{"compound": "solid Ti(C13H14Si)(NMe2)2 (C13H14Si has SMILES c1c[cH-]c([Si]2(c3cc[cH-]c3)CCC2)c1)", "system": "molecular crystal, space group P-1, 2 formula units per primitive cell, hypothetical packing copied from the Zr analogue", "method": "r2SCAN-D4//rev-vdW-DF2", "remark": "the same calculation in rev-vdW-DF2 missed its lab check on differences between like compounds", "energy of sublimation in the static-lattice approximation [kJ mol⁻¹]": 111.2, "heat of sublimation at 298 K (approximated as static energy − 2RT) [kJ mol⁻¹]": 106.2, "van der Waals (D4) contribution to the static-lattice sublimation energy [kJ mol⁻¹]": 78.7}
{"compound": "the sublimation 2 AlCl3(s) → Al2Cl6(g)", "system": "layered structure, space group C2/m, 2 formula units per primitive cell", "method": "r2SCAN+rVV10//rev-vdW-DF2", "remark": "the same calculation in rev-vdW-DF2 missed its lab check on differences between like compounds", "energy of sublimation in the static-lattice approximation [kJ mol⁻¹]": 134.1, "ΔH_sub(298 K) [kJ mol⁻¹]": 130.3}
{"compound": "solid Si3NH9 (SMILES [SiH3]N([SiH3])[SiH3])", "system": "molecular crystal, space group P-1, 2 formula units per primitive cell", "method": "r2SCAN+rVV10//rev-vdW-DF2", "remark": "the same calculation in rev-vdW-DF2 missed its lab check on differences between like compounds", "energy of sublimation in the static-lattice approximation [kJ mol⁻¹]": 55.8, "ΔH_sub(298 K) [kJ mol⁻¹]": 50.4}
{"compound": "solid Y(C9H19N2)(C5Me5)2 (C9H19N2 has SMILES CCC(=NC(C)C)[N-]C(C)C)", "system": "molecular crystal, space group P21/c, 4 formula units per primitive cell", "method": "PBE0-D4//rev-vdW-DF2", "remark": "the same calculation in rev-vdW-DF2 missed its lab check on differences between like compounds", "energy of sublimation in the static-lattice approximation [kJ mol⁻¹]": 121.0, "heat of sublimation at 298 K (approximated as static energy − 2RT) [kJ mol⁻¹]": 116.1, "van der Waals (D4) contribution to the static-lattice sublimation energy [kJ mol⁻¹]": 144.0}